We ran HISS on Ti substituting for Hf in HfNiAl5 (P4/mmm) (1 in 4) and found that its density of states within about 0.4 eV of the Fermi energy is 0.293 states/eV per atom.

We ran r2SCAN meta-GGA on AgCu2MnSe4 (I-42m) and found that its density of states within about 0.4 eV of the Fermi energy is 0.655 states/eV per atom, its spin polarization near the Fermi level is 27.61 % and its maximum spin magnetic moment on a single atom is 3.710 μ_B.

When a substitutional mercury impurity at the gallium site (HgGa) in Al1 Ga3 Li8 Rh4 (P-43m, no. 215) (1 in 6) is calculated with optB88-vdW, the density of states within about 0.4 eV of the Fermi energy is 0.326 states/eV per atom.

We ran DFT-LDA on a (11-20) slab of Co1 Cu5 Sn6 (R-3, no. 148) (7.0 Å film) (remark: doubtful: it includes the strain energy of another functional's geometry) and found that its surface energy is 1.11 J/m^2.

When Ag1 Cl7 Cs2 (I4/mmm, no. 139) is calculated with DFT (PBEsol) (remark: doubtful), the hole effective mass (harmonic mean over directions) is 0.821 m₀.

We ran SOGGA on a substitutional chlorine impurity at the fluorine site (Cl<sub>F</sub>) in F6 Mg1 V1 (R-3, no. 148) (1 in 24) and found that its spin polarization near the Fermi level is 99.06 %, its net μ<sub>spin</sub> per cell is 4 μ_B and its maximum spin magnetic moment on a single atom is 0.975 μ_B.

When a (110) slab of Mn1 Ru1 V1 Zn1 (F-43m, no. 216) (4.2 Å film) is calculated with r2SCAN meta-GGA (remark: doubtful), the total magnetic moment per atom is 0.57 μ_B/atom.

When a (10-10) slab of V2 W1 (P6<sub>3</sub>/mmc, no. 194) (12.7 Å film) is calculated with HSE06 hybrid DFT, the density of states within about 0.2 eV of the Fermi energy is 0.599 states/eV per atom.